Simulation summary

| formula | case | functional | remark | result |
|---|---|---|---|---|
| organosilicate glass (SiCOH) with 25% of its bridges as Si-CH<sub>2</sub>-Si (Si<sub>32</sub>C<sub>16</sub>O<sub>48</sub>H<sub>32</sub> model) | reaction Si-O + HBr → Si-Br + H-O of one molecule with one Si-O bond, before reaction, molecule next to a 1.62 Å scissile bond chosen as representative, where the attacked silicon has 4 O ligands and the leaving oxygen binds 2 Si at 136° to the bond | r2SCAN+rVV10 | the glass is a bond-switching model | d(Si–O) between the attacked and leaving atoms 1.61 angstrom; distance from the molecule-derived Br to the attacked Si site 3.63 angstrom; Br(molecule)–H(transferred) distance 1.46 angstrom; distance between the leaving-group oxygen and the transferring hydrogen 2.57 angstrom |
| Si<sub>4</sub>O<sub>5</sub>N<sub>2</sub> (amorphous) | reaction Si-O + H2O → Si-OH + H-O of one molecule with one Si-O bond, at one typical 1.62 Å bond of the attacked SiO4 unit, leaving O shared by 2 Si with a bond angle of 128°, product-state values | r2SCAN+rVV10 | a learned potential made the glass; other bonds change too | d(Si–O) between the attacked and leaving atoms 3.26 angstrom; distance from the molecule-derived O to the attacked Si site 1.66 angstrom; O(molecule)–H(transferred) distance 2.34 angstrom; distance between the leaving-group oxygen and the transferring hydrogen 0.96 angstrom |
| normal-density amorphous SiO<sub>2</sub> generated by bond switching | reaction Si-O + H2O → Si-OH + H-O of one molecule with one Si-O bond, before reaction, molecule next to a 1.62 Å scissile bond chosen as representative, where the attacked silicon has 4 O ligands and the leaving oxygen binds 2 Si at 157° to the bond | r2SCAN+rVV10 | the glass is a bond-switching model | d(Si–O) between the attacked and leaving atoms 1.62 angstrom; distance from the molecule-derived O to the attacked Si site 3.44 angstrom; O(molecule)–H(transferred) distance 0.97 angstrom; distance between the leaving-group oxygen and the transferring hydrogen 4.19 angstrom |
| amorphous Si<sub>28</sub>B<sub>6</sub>P<sub>4</sub>O<sub>75</sub> (BPSG, 3 B : 2 P : 14 Si) | reaction Si-O + H2O → Si-OH + H-O of one molecule with one Si-O bond, state: pre-reaction complex, site: one bond selected for low TS energy, length: 1.62 Å, attacked Si neighbours: 4 O, leaving O neighbours: 2 Si, bond angle at leaving O: 133° | r2SCAN+rVV10 | the glass is a bond-switching model | d(Si–O) between the attacked and leaving atoms 1.67 angstrom; distance from the molecule-derived O to the attacked Si site 1.88 angstrom; O(molecule)–H(transferred) distance 0.98 angstrom; distance between the leaving-group oxygen and the transferring hydrogen 2.43 angstrom |
| HfSiO<sub>4</sub> (amorphous) | reaction Si-O + H2 → Si-H + H-O of one molecule with one Si-O bond, at one 1.65 Å bond picked as typical, with the attacked Si bonded to 4 O, and the leaving O to 1 Si and 2 Hf at angles of 95° and 127° to the bond, in the product | r2SCAN+rVV10 | a learned potential made the glass; other bonds change too | d(Si–O) between the attacked and leaving atoms 2.79 angstrom; interatomic distance from the attacked Si center to the attacking H of the reacting molecule 1.47 angstrom; H–H separation between the attacking and transferring atoms of the molecule 1.88 angstrom; distance between the leaving-group oxygen and the transferring hydrogen 0.98 angstrom |
| a-SiOCN (11 at.% H, Si<sub>40</sub>O<sub>40</sub>N<sub>18</sub>C<sub>10</sub>H<sub>14</sub> supercell) | reaction Si-O + H2 → Si-H + H-O of one molecule with one Si-O bond, at one 1.68 Å bond picked for a low transition state, with the attacked Si bonded to 2 O, 1 N and 1 C, and the leaving O to 2 Si at an angle of 153° to the bond, in the product | r2SCAN+rVV10 | the glass is a bond-switching model | d(Si–O) between the attacked and leaving atoms 2.88 angstrom; interatomic distance from the attacked Si center to the attacking H of the reacting molecule 1.47 angstrom; H–H separation between the attacking and transferring atoms of the molecule 2.52 angstrom; distance between the leaving-group oxygen and the transferring hydrogen 0.97 angstrom |
| Si<sub>30</sub>C<sub>10</sub>O<sub>55</sub>H<sub>30</sub> supercell representing OSG (SiCOH) with 1 terminal methyl per 3 Si | reaction Si-O + H2 → Si-H + H-O of one molecule with one Si-O bond, at one typical 1.61 Å bond of the attacked SiO4 unit, leaving O shared by 2 Si with a bond angle of 142°, product-state values | r2SCAN+rVV10 | the glass is a bond-switching model | d(Si–O) between the attacked and leaving atoms 2.87 angstrom; interatomic distance from the attacked Si center to the attacking H of the reacting molecule 1.46 angstrom; H–H separation between the attacking and transferring atoms of the molecule 3.06 angstrom; distance between the leaving-group oxygen and the transferring hydrogen 0.96 angstrom |
| glassy phosphosilicate network of composition Si<sub>32</sub>P<sub>4</sub>O<sub>74</sub> with 0.125 P atoms per Si | reaction Si-O + HF → Si-F + H-O of one molecule with one Si-O bond, at one 1.63 Å bond picked for a low product, with the attacked Si bonded to 4 O, and the leaving O to 2 Si at an angle of 156° to the bond, with the molecule beside it, before it reacts | r2SCAN+rVV10 | the glass is a bond-switching model | d(Si–O) between the attacked and leaving atoms 1.67 angstrom; distance from the molecule-derived F to the attacked Si site 3.14 angstrom; F(molecule)–H(transferred) distance 0.96 angstrom; distance between the leaving-group oxygen and the transferring hydrogen 1.65 angstrom |
| organosilica glass (SiCOH) with equimolar CH3 and Si (model composition Si<sub>22</sub>C<sub>22</sub>O<sub>33</sub>H<sub>66</sub>) | reaction Si-O + HCl → Si-Cl + H-O of one molecule with one Si-O bond, at one 1.65 Å bond picked for a low product, with the attacked Si bonded to 3 O and 1 C, and the leaving O to 2 Si at an angle of 128° to the bond, at the transition state | r2SCAN+rVV10 | the glass is a bond-switching model | d(Si–O) between the attacked and leaving atoms 2.13 angstrom; distance from the molecule-derived Cl to the attacked Si site 2.30 angstrom; Cl(molecule)–H(transferred) distance 2.03 angstrom; distance between the leaving-group oxygen and the transferring hydrogen 0.99 angstrom |
| Zn<sub>2</sub>SiO<sub>4</sub> (amorphous) | reaction Si-O + HF → Si-F + H-O of one molecule with one Si-O bond, at one 1.6 Å bond picked for a low transition state, with the attacked Si bonded to 4 O, and the leaving O to 1 Si and 1 Zn at an angle of 109° to the bond, at the transition state | r2SCAN+rVV10 | a learned potential made the glass; other bonds change too; a higher saddle may lie on the way | d(Si–O) between the attacked and leaving atoms 1.70 angstrom; distance from the molecule-derived F to the attacked Si site 2.16 angstrom; F(molecule)–H(transferred) distance 2.12 angstrom; distance between the leaving-group oxygen and the transferring hydrogen 1.00 angstrom |
| Si<sub>27</sub>C<sub>18</sub>O<sub>45</sub>H<sub>54</sub> model of porous organosilicate glass (SiCOH) with two methyls for every three silicon atoms | reaction Si-O + H2 → Si-H + H-O of one molecule with one Si-O bond, after reaction at a typical Si–O bond with length 1.62 Å and Si–O–Si angle 139°, attacked Si initially having 3 O and 1 C neighbors, leaving O having 2 Si | r2SCAN+rVV10 | the glass is a bond-switching model | d(Si–O) between the attacked and leaving atoms 3.31 angstrom; interatomic distance from the attacked Si center to the attacking H of the reacting molecule 1.48 angstrom; H–H separation between the attacking and transferring atoms of the molecule 2.91 angstrom; distance between the leaving-group oxygen and the transferring hydrogen 0.97 angstrom |
| amorphous SiO2 with one OH group to six Si (modelled as Si36O75H6) | reaction Si-O + HF → Si-F + H-O of one molecule with one Si-O bond, at one 1.62 Å bond picked as typical, with the attacked Si bonded to 4 O, and the leaving O to 2 Si at an angle of 131° to the bond, in the product | r2SCAN+rVV10 | the glass is a bond-switching model; the attacked bond doesn't fully break | d(Si–O) between the attacked and leaving atoms 2.00 angstrom; distance from the molecule-derived F to the attacked Si site 1.65 angstrom; F(molecule)–H(transferred) distance 2.81 angstrom; distance between the leaving-group oxygen and the transferring hydrogen 1.01 angstrom |
| fluorosilicate glass (SiOF) with 7% F (modelled as Si36F8O68) | reaction Si-O + NH3 → Si-NH2 + H-O of one molecule with one Si-O bond, at one 1.62 Å bond picked as typical, with the attacked Si bonded to 4 O, and the leaving O to 2 Si at an angle of 150° to the bond, with the molecule beside it, before it reacts | r2SCAN+rVV10 | the glass is a bond-switching model | d(Si–O) between the attacked and leaving atoms 1.62 angstrom; distance from the molecule-derived N to the attacked Si site 3.59 angstrom; N(molecule)–H(transferred) distance 1.02 angstrom; distance between the leaving-group oxygen and the transferring hydrogen 4.30 angstrom |
| amorphous Si2N2O | reaction Si-O + HF → Si-F + H-O of one molecule with one Si-O bond, at one 1.68 Å bond picked for a low product, with the attacked Si bonded to 3 O and 1 N, and the leaving O to 2 Si at an angle of 89° to the bond, in the product | r2SCAN+rVV10 | a learned potential made the glass; other bonds change too; the molecule splits at another bond first | d(Si–O) between the attacked and leaving atoms 3.65 angstrom; distance from the molecule-derived F to the attacked Si site 1.60 angstrom; F(molecule)–H(transferred) distance 4.36 angstrom; distance between the leaving-group oxygen and the transferring hydrogen 0.97 angstrom |
| Al<sub>2</sub>SiO<sub>5</sub> (amorphous) | reaction Si-O + NH3 → Si-NH2 + H-O of one molecule with one Si-O bond, post-reaction structure for one representative 1.57 Å bond, target Si linked to 4 O, leaving-group O linked to 1 Si and 1 Al at 162° to that bond | r2SCAN+rVV10 | a learned potential made the glass; other bonds change too; the attacked bond doesn't fully break | d(Si–O) between the attacked and leaving atoms 1.77 angstrom; distance from the molecule-derived N to the attacked Si site 1.85 angstrom; N(molecule)–H(transferred) distance 3.20 angstrom; distance between the leaving-group oxygen and the transferring hydrogen 0.98 angstrom |